| Compound | Symmetry | Case | Method | Remark | Result | measured |
|---|---|---|---|---|---|---|
| Ruddlesden-Popper Ba2SnO4 | - | - | PET-OMAD-S (machine-learned potential) | - | lattice thermal conductivity (κ_xx + κ_yy + κ_zz)/3 at 300 K 4.452 W/m·K; lattice thermal conductivity κ_⊥ (normal to c) at 300 K 4.941 W/m·K; lattice thermal conductivity κ_L along c at 300 K 3.475 W/m·K; average lattice thermal conductivity of the isotopically pure crystal at 300 K 4.470 W/m·K | - |
| InGa5N6 | P3m1 | - | PET-OMat-S+D3(BJ) (machine-learned potential) | - | lattice thermal conductivity (κ_xx + κ_yy + κ_zz)/3 at 300 K 85.48 W/m·K; lattice thermal conductivity κ_⊥ (normal to c) at 300 K 101.8 W/m·K; lattice thermal conductivity κ_L along c at 300 K 52.92 W/m·K; average lattice thermal conductivity of the isotopically pure crystal at 300 K 99.41 W/m·K | - |
| HgTe | F-43m | -1.5% uniaxial strain along [110] | PET-MAD-S 1.6 (machine-learned potential) | - | lattice thermal conductivity (κ_xx + κ_yy + κ_zz)/3 at 300 K 1.316 W/m·K; average lattice thermal conductivity of the isotopically pure crystal at 300 K 1.320 W/m·K | HgTe (F-43m): thermal conductivity 2 W/(m K) (298 K, undoped) |
| Na2O | P4_2/mnm | - | DFT (PBEsol) | - | lattice thermal conductivity (κ_xx + κ_yy + κ_zz)/3 at 300 K 7.374 W/m·K; lattice thermal conductivity κ_⊥ (normal to c) at 300 K 6.416 W/m·K; lattice thermal conductivity κ_L along c at 300 K 9.291 W/m·K; average lattice thermal conductivity of the isotopically pure crystal at 300 K 7.375 W/m·K | - |
| HfPbO4 | Pmmm | - | PET-OMat-S (machine-learned potential) | - | lattice thermal conductivity (κ_xx + κ_yy + κ_zz)/3 at 300 K 9.581 W/m·K; average lattice thermal conductivity of the isotopically pure crystal at 300 K 9.608 W/m·K | - |
| ordered InP0.8Sb0.2 | R3m | - | r2SCAN meta-GGA | doubtful | lattice thermal conductivity (κ_xx + κ_yy + κ_zz)/3 at 300 K 15.41 W/m·K; lattice thermal conductivity κ_L along c at 300 K 9.186 W/m·K; average lattice thermal conductivity of the isotopically pure crystal at 300 K 15.48 W/m·K | - |
| ordered Ga0.5Al0.5N | P4/nmm | +4.5% shear strain between [110] and [001] | PET-MAD-S 1.6 (machine-learned potential) | - | lattice thermal conductivity (κ_xx + κ_yy + κ_zz)/3 at 300 K 13.01 W/m·K; lattice thermal conductivity κ_⊥ (normal to c) at 300 K 14.35 W/m·K; lattice thermal conductivity κ_L along c at 300 K 10.33 W/m·K; average lattice thermal conductivity of the isotopically pure crystal at 300 K 13.08 W/m·K | - |
| Si3As4 | P-43m | - | PET-OMAD-S (machine-learned potential) | - | lattice thermal conductivity (κ_xx + κ_yy + κ_zz)/3 at 300 K 15.48 W/m·K; average lattice thermal conductivity of the isotopically pure crystal at 300 K 15.68 W/m·K | - |
| Al4PAs3 | P-4m2 | +1% biaxial strain in the (001) plane | PET-MAD-S 1.6+D3(BJ) (machine-learned potential) | - | lattice thermal conductivity (κ_xx + κ_yy + κ_zz)/3 at 300 K 57.87 W/m·K; lattice thermal conductivity κ_⊥ (normal to c) at 300 K 63.90 W/m·K; lattice thermal conductivity κ_L along c at 300 K 45.81 W/m·K; average lattice thermal conductivity of the isotopically pure crystal at 300 K 57.87 W/m·K | - |
| ordered GaSb0.375As0.625 | I-4m2 | - | DFT (PBEsol) | - | lattice thermal conductivity (κ_xx + κ_yy + κ_zz)/3 at 300 K 18.78 W/m·K; lattice thermal conductivity κ_⊥ (normal to c) at 300 K 18.62 W/m·K; lattice thermal conductivity κ_L along c at 300 K 19.10 W/m·K; average lattice thermal conductivity of the isotopically pure crystal at 300 K 19.06 W/m·K | - |
| ordered MgSe0.75S0.25 | P6_3mc | - | PET-OMat-S (machine-learned potential) | - | lattice thermal conductivity (κ_xx + κ_yy + κ_zz)/3 at 300 K 10.40 W/m·K; lattice thermal conductivity κ_⊥ (normal to c) at 300 K 9.878 W/m·K; lattice thermal conductivity κ_L along c at 300 K 11.46 W/m·K; average lattice thermal conductivity of the isotopically pure crystal at 300 K 10.88 W/m·K | - |
| GaB2N2P | I-4m2 | at 6 GPa | PET-OMat-S (machine-learned potential) | - | lattice thermal conductivity (κ_xx + κ_yy + κ_zz)/3 at 300 K 51.22 W/m·K; lattice thermal conductivity κ_⊥ (normal to c) at 300 K 59.66 W/m·K; average lattice thermal conductivity of the isotopically pure crystal at 300 K 54.10 W/m·K | - |
| GaAl7N8 | Cmmm | -2% biaxial strain in the (001) plane | PET-OMat-S (machine-learned potential) | - | lattice thermal conductivity (κ_xx + κ_yy + κ_zz)/3 at 300 K 34.25 W/m·K; average lattice thermal conductivity of the isotopically pure crystal at 300 K 34.41 W/m·K | - |
| Li2MgZnN2 | R3m | - | r2SCAN meta-GGA | - | lattice thermal conductivity (κ_xx + κ_yy + κ_zz)/3 at 300 K 8.924 W/m·K; lattice thermal conductivity κ_⊥ (normal to c) at 300 K 8.861 W/m·K; lattice thermal conductivity κ_L along c at 300 K 9.049 W/m·K; average lattice thermal conductivity of the isotopically pure crystal at 300 K 9.180 W/m·K | - |
| 1T-ZrS2 | - | - | PET-OMAD-S+D3(BJ) (machine-learned potential) | - | lattice thermal conductivity (κ_xx + κ_yy + κ_zz)/3 at 300 K 12.52 W/m·K; lattice thermal conductivity κ_⊥ (normal to c) at 300 K 16.39 W/m·K; lattice thermal conductivity κ_L along c at 300 K 4.790 W/m·K; average lattice thermal conductivity of the isotopically pure crystal at 300 K 12.84 W/m·K | thermal conductivity 2.22 W/(m K) |
| MgAl2O4 spinel | Fd-3m | -1% biaxial strain in the (110) plane | PET-OMAD-S (machine-learned potential) | - | lattice thermal conductivity (κ_xx + κ_yy + κ_zz)/3 at 300 K 33.04 W/m·K; average lattice thermal conductivity of the isotopically pure crystal at 300 K 33.46 W/m·K | unstrained MgAl2O4 (Fd-3m): thermal conductivity 15 W/(m K) (ceramic) |